Calculated properties

At the PBEsol on rescaled r2SCAN geometries level, an additional Cl atom in a-Ir45Ta55 (in a single cell, at the maximum saddle of the easiest endless path, nearby Ir 2.27, Ta 2.31, Ta 2.34, Ta 2.40, Ta 2.49, Ta 2.90 Å, excluding zero-point vibrations) (remark: not checked against measurements; a site's energy may be too low, if the glass itself settled; a most stable site has a host atom moved to another place, and a lower one may have been missed; for H in metallic glasses such barriers are mostly above the measured ones; a learned potential made the glass) shows an activation energy of the diffusion coefficient of 2.34 eV.
According to PBEsol on rescaled r2SCAN geometries, an additional S atom in a-WSi2 (in one cell, at the highest saddle of the easiest endless path, with nearby atoms Si 2.17, W 2.36, W 2.37, Si 2.45, W 2.78 Å away, without zero-point energy) (remark: not checked against measurements; a most stable site has a host atom moved to another place, and a lower one may have been missed; for H in metallic glasses such barriers are mostly above the measured ones; a learned potential made the glass) has an activation energy of the diffusion coefficient of 3.07 eV.
At the r2SCAN level, an additional O atom in a-Ti47N33O20 (single cell, highest saddle point on the lowest-barrier percolation path, Ti neighbors at 2.02, 2.02 and 2.28 Å, no ZPE correction) (remark: not checked against measurements; the glass itself settled at a site, which makes this unsure; a cell of the glass isn't fully settled; the settled glass's own saddles weren't calculated, which makes the barrier unsure; a most stable site has a host atom moved to another place, and a lower one may have been missed; one hop may have a higher saddle; exchange with the host's own atoms wasn't searched, and may be easier; for H in metallic glasses such barriers are mostly above the measured ones; a learned potential made the glass) shows an activation energy of the diffusion coefficient of 2.21 eV.
According to r2SCAN, an additional Cl atom in a-Ta50C25N25 (in one cell, at the highest saddle of the easiest endless path, with nearby atoms Ta 2.29, Ta 2.32, C 2.40, Ta 2.41, C 2.54, C 2.59, N 2.59, C 2.62 Å away, without zero-point energy) (remark: not checked against measurements; a site's energy may be too low, if the glass itself settled; a most stable site has a host atom moved to another place, and a lower one may have been missed; for H in metallic glasses such barriers are mostly above the measured ones; a learned potential made the glass) has an activation energy of the diffusion coefficient of 4.39 eV.